DFT results

With r2SCAN+D3(BJ), we obtain for Ca$_2$AsPS$_6$ [R3] an average volume per atom of 24.2 Å³ per atom.
With PET-MAD-S 1.6+D3(BJ) (machine-learned potential), we obtain for alpha-MgCl2 [R-3m] a softest optical mode frequency at q = 0 (negative if unstable) of 161.7 cm^-1.